Be₃Ti₂Si in P6₃/mmc, hexagonal was studied in DFT-r2SCAN, where its net spin moment equals 0.28 μB per atom.
Sn₄Ba₇Sb₃O₂₁ in R3̄m, rhombohedral was studied in r²SCAN+rVV10, where its net spin moment equals 0.00 μB per atom.
aluminum tetraoxycarbide in Cmc2₁, orthorhombic was studied in DFT-r2SCAN, where its net spin moment equals 0.00 μB per atom.
Within DFT-r2SCAN, MoLu₂O₆ in C2/c, monoclinic is found to have a net spin moment of 0.00 μB per atom.
Within r²SCAN+rVV10, BaK₂Te in I4/mmm, tetragonal is found to have a net spin moment of 0.00 μB per atom.
Within DFT-r2SCAN, Co₂WTiLiAs₃ in P3m1, trigonal is found to have a net spin moment of 0.00 μB per atom.
ZnAl2GeSb4 in P2221 was studied in r²SCAN+rVV10, where its net spin moment equals 0.00 μB per atom.
gamma-tungsten trioxide was studied in r²SCAN+U, where its net spin moment equals 0.00 μB per atom.